First-principles data

amorphous InGaZnO4 surface with OH at an areal density of 6.9 nm⁻², N atom (in C8H19N2Ta; bonded to 2 C and Ta) of the adsorbed product of the step O-H* + O-Ta(NtBu)(NEt2)2* → (O)2Ta(NtBu)(NEt2)* + HNEt2 (earlier: Ta(NtBu)(NEt2)3 binds at O-H and loses NEt2 as HNEt2), coverage 0.86 per nm² by r2SCAN+rVV10 (remark: one small patch, and a learned potential made the glass; the surface is metastable, as it has a lower form; the product may have lower forms) -> N–C bond length 1.47 Å, N–Ta bond length 1.99 Å, vertical position with respect to the top non-H surface atom prior to adsorption 2.4 Å